According to DFT (PBE), Ga₃AlBAs₅ (No. 160) (remark: doubtful: the cell and its end members may not have kept one structure) has an energy of mixing ΔE_mix (reference states: Ga₄BAs₅ and Al₄BAs₅, both in space group R3m) of 6.385 meV per atom.